At the r²SCAN level, MoF₂Cl₂ [P2/c, #13] (at a pressure of 4.5 GPa) shows a net spin moment of 0.4 μB/atom.
According to HSE12, Mo₂Co₃Ag [P6̄m2, #187] (cell parameters taken from Mo₂Co₃Ni) has a net spin moment of 1.2 μB/atom.
At the DSH level, NiZrO₃ [R3̄, #148] shows a net spin moment of 0.4 μB/atom.
According to AM05, Fe₇Ni [R3̄m, #166] has a net spin moment of 2.3 μB/atom.